First-principles data

near-interface Ga dangling bond (three N neighbours) with an extra H, Si₃N₄ on polar-face GaN, 0.6 Å inside GaN from interface 1, Si₃N₄/GaN on the (0001) Ga face by DFT-HSE06 (remark: one site in one model; a lower structure may be missing; a form with H as a separate proton is probably lower; not checked against measurements) → binding energy (positive if bound) relative to interstitial H 4.9 Å into the GaN (Fermi level at the VBM of GaN) -2.95 eV